Calculated properties

Cu2Sb2Se5 in C2/m | rVV10 | calculated band gap: 0.0 eV
ordered ReS0.5Te1.5 in P-1 | rVV10 | bulk modulus: 47 GPa